DFT results

## Mn segregated at the Σ9 (114)[1-10] symmetric tilt grain boundary in fcc Cu, on a Cu site at a distance of 1.0 Å from the grain boundary plane, 1 solute atom per 1.08 nm² of boundary
r2SCAN meta-GGA results
remark: this method missed its lab check
segregation energy relative to a substitutional site in bulk Cu (negative = favorable segregation): -0.02 eV